Computed values

Compound  Symmetry  Case  Theory  Lattice parameter a [Å]  Unit cell dimension b [Å]  Unit-cell edge length c [Å]  D<sub>calc</sub> [g/cc]  Average nearest-neighbour interatomic distance [Å]  Minimum first-shell distance around Hf [Å]
Hf<sub>8</sub>C<sub>3</sub>N<sub>3</sub>  C2/m  (001) in-plane biaxial strain of +2%  r2SCAN  10.46  4.650  9.033  12.78  2.240  2.208